Computed values

triclinic C15H11NO4 (space group P-1) / r²SCAN+rVV10 / energy of formation -0.24 eV per atom
monoclinic La3RhAl (space group C2/m) / r2SCAN / energy of formation -0.49 eV per atom
SrCa6Sn3N2 (space group Cmmm) / r2SCAN / energy of formation -0.92 eV per atom
tetragonal Y2AgGa2 (space group P4/mbm) / r2SCAN / energy of formation -0.60 eV per atom
orthorhombic Sr2ZnTiS5 (space group Cmc2_1) / r2SCAN / energy of formation -1.76 eV per atom
K2NpPuSe4 (space group P2/m) / r²SCAN+rVV10 / energy of formation -1.83 eV per atom
Cu2AgZn2Ga2 (space group C2/m) / r2SCAN / energy of formation 0.01 eV per atom
orthorhombic LaIn (space group Cmcm) / r2SCAN / energy of formation -0.63 eV per atom